[r2SCAN+rVV10] MnSeF in P3m1, trigonal, two-dimensional crystal, 3 layers: mean distance to the nearest neighbour = 2.277 Å, height between the outermost atoms = 13.20 Å, mean spacing of the layers = 5.335 Å
[r2SCAN] Ti12RuSi23 in P2, monoclinic: lattice constant a = 8.326 Å, lattice constant b = 8.206 Å, lattice constant c = 8.413 Å